{"formula": "ordered Hf0.5Zr0.5O2", "sg": "Pc, no. 7", "case": "(La_Hf + W_Hf) complex, an ordered alloy", "xc": "DFT-HSE06", "remark": "some electrons of La_Hf–W_Hf(-4) may be the host's own", "transition level above valence band (-2/-4) [eV]": 5.02, "transition level below conduction band (-2/-4) [eV]": 0.56}
{"formula": "ordered CdSnAs0.5P1.5", "sg": "C2, no. 5", "case": "C_P, site 2b at 0 0.75 0.5", "xc": "r2SCAN+rVV10 with HSE06 band edges", "transition level above valence band (0/-1) [eV]": 0.02, "transition level below conduction band (0/-1) [eV]": 0.94}
{"formula": "α-quartz SiO2", "case": "(Ga_Si + Mg_Si) complex", "xc": "DFT-HSE06", "remark": "Ga_Si–Mg_Si(-3) may not be converged", "transition level above valence band (-2/-3) [eV]": 4.96, "transition level below conduction band (-2/-3) [eV]": 2.83}
{"formula": "Y4Al2O9", "sg": "P21/c, no. 14", "case": "H_i", "xc": "DFT-HSE06", "transition level above valence band (+1/-1) [eV]": 3.95, "transition level below conduction band (+1/-1) [eV]": 2.18}
{"formula": "wurtzite GaN", "sg": "P63mc", "case": "F on N's site next to Fe on Ga's site", "xc": "DFT-r2SCAN", "transition level above valence band (+2/+1) [eV]": 0.75}
{"formula": "Na2Se3", "sg": "Pnma, no. 62", "case": "F_Se, site 4c at 0.25 0.25 0.84", "xc": "r2SCAN with HSE06 band edges", "transition level above valence band (+1/0) [eV]": 0.32, "transition level below conduction band (+1/0) [eV]": 1.07, "transition level above valence band (0/-1) [eV]": 0.33, "transition level below conduction band (0/-1) [eV]": 1.07}
{"formula": "Ag2SnSe3", "sg": "Imm2, no. 44", "case": "Sn_i", "xc": "DFT-HSE06", "remark": "further charges may be stable", "transition level above valence band (+1/0) [eV]": 0.05, "transition level below conduction band (+1/0) [eV]": 0.06}
{"formula": "NaPO3", "sg": "P-1, no. 2", "case": "F_O, site 2i at 0.13 0.73 0.51", "xc": "DFT-HSE06", "transition level above valence band (+1/-1) [eV]": 4.51, "transition level below conduction band (+1/-1) [eV]": 2.70}
{"formula": "CaIn2P2", "sg": "P63/mmc, no. 194", "case": "N_P", "xc": "DFT-HSE06", "transition level above valence band (0/-1) [eV]": 1.07, "transition level below conduction band (0/-1) [eV]": 0.05}
{"formula": "InGaZnO4", "sg": "P2/m, no. 10", "case": "(Sn_Ga + Va_In) complex, an ordered alloy", "xc": "DFT-r2SCAN", "remark": "Sn_Ga–v_In(-1) can rearrange into a lower defect; Sn_Ga–v_In(-2) can rearrange into a lower defect; Sn_Ga–v_In can rearrange into a lower defect", "transition level above valence band (-1/-2) [eV]": 0.46}
{"formula": "Na2PbI4", "sg": "Cmmm, no. 65", "case": "Eu_Na", "xc": "DFT-HSE06", "transition level above valence band (+1/-1) [eV]": 2.99, "transition level below conduction band (+1/-1) [eV]": 0.58, "transition level above valence band (-1/-2) [eV]": 3.34, "transition level below conduction band (-1/-2) [eV]": 0.22}
{"formula": "Tl3BS3", "sg": "P21/m, no. 11", "case": "Va_B", "xc": "DFT-HSE06", "transition level above valence band (+1/-1) [eV]": 0.91, "transition level below conduction band (+1/-1) [eV]": 0.84, "transition level above valence band (-1/-3) [eV]": 1.26, "transition level below conduction band (-1/-3) [eV]": 0.50}
{"formula": "Si2N2O", "sg": "Cmc21, no. 36", "case": "(O_N + Va_Si) complex", "xc": "DFT-HSE06", "remark": "O_N–v_Si(-3) may not be converged; O_N–v_Si can rearrange into a lower defect", "transition level above valence band (-2/-3) [eV]": 3.37, "transition level below conduction band (-2/-3) [eV]": 3.24}
{"formula": "ZnSeO3", "sg": "Pnma, no. 62", "case": "S_O, site 8d at 0.19 0.08 0.37", "xc": "DFT-HSE06", "remark": "further charges may be stable", "transition level above valence band (+4/+3) [eV]": 0.32, "transition level below conduction band (+4/+3) [eV]": 4.85, "transition level above valence band (+3/+2) [eV]": 0.66, "transition level below conduction band (+3/+2) [eV]": 4.51, "transition level above valence band (+2/0) [eV]": 1.35, "transition level below conduction band (+2/0) [eV]": 3.83}
{"formula": "hexagonal CdTe", "case": "Te_Cd", "xc": "r2SCAN+rVV10 with HSE06 band edges", "transition level above valence band (-1/-2) [eV]": 1.40, "transition level below conduction band (-1/-2) [eV]": 0.21}
{"formula": "Cu6SnWSe8", "sg": "F-43m, no. 216", "case": "F_Se, site 16e at 0.38 0.38 0.38", "xc": "r2SCAN with HSE06 band edges", "transition level above valence band (+1/0) [eV]": 1.03, "transition level below conduction band (+1/0) [eV]": 0.02}
{"formula": "rhombohedral Sb2Te3", "case": "Sb_Te, site 6c at 0 0 0.21", "xc": "DD-RSH-CAM", "transition level above valence band (0/-1) [eV]": 0.00, "transition level below conduction band (0/-1) [eV]": 0.30}
{"formula": "BiTeI", "sg": "P21/m, no. 11", "case": "Te_Bi", "xc": "DFT-HSE06", "remark": "further charges may be stable", "transition level above valence band (+1/-1) [eV]": 1.12, "transition level below conduction band (+1/-1) [eV]": 0.61, "transition level above valence band (-1/-3) [eV]": 1.56, "transition level below conduction band (-1/-3) [eV]": 0.17}
{"formula": "β-HgS", "case": "F_S", "xc": "r2SCAN+rVV10 with HSE06 band edges", "transition level above valence band (+1/0) [eV]": 0.39, "transition level below conduction band (+1/0) [eV]": 0.00}
{"formula": "Pb2Ti3O8", "sg": "C2/m", "case": "Tl on Pb's site", "xc": "DFT-HSE06", "transition level above valence band (+1/-1) [eV]": 0.91, "transition level below conduction band (+1/-1) [eV]": 1.91}
{"formula": "ordered Hg0.5Zn0.5S", "sg": "Pmn21, no. 31", "case": "S_Zn", "xc": "r2SCAN with HSE06 band edges", "transition level above valence band (+2/+1) [eV]": 0.02, "transition level below conduction band (+2/+1) [eV]": 1.47, "transition level above valence band (+1/0) [eV]": 0.47, "transition level below conduction band (+1/0) [eV]": 1.02, "transition level above valence band (0/-2) [eV]": 1.17, "transition level below conduction band (0/-2) [eV]": 0.32}
{"formula": "Sc4In2O9", "sg": "P-3c1, no. 165", "case": "Va_In", "xc": "r2SCAN with HSE06 band edges", "transition level above valence band (+2/+1) [eV]": 1.09, "transition level below conduction band (+2/+1) [eV]": 4.34, "transition level above valence band (+1/0) [eV]": 1.22, "transition level below conduction band (+1/0) [eV]": 4.20, "transition level above valence band (-2/-3) [eV]": 1.83, "transition level below conduction band (-2/-3) [eV]": 3.60}
{"formula": "AlAsO4", "sg": "P3121", "case": "interstitial H", "xc": "DD-RSH-CAM", "transition level above valence band (+1/-1) [eV]": 6.51, "transition level below conduction band (+1/-1) [eV]": 2.77}
{"formula": "MgGe2O5", "sg": "P-1, no. 2", "case": "Al_Ge, site 1b at 0 0 0.5", "xc": "DFT-HSE06", "remark": "further charges may be stable", "transition level above valence band (0/-1) [eV]": 1.10, "transition level below conduction band (0/-1) [eV]": 3.56}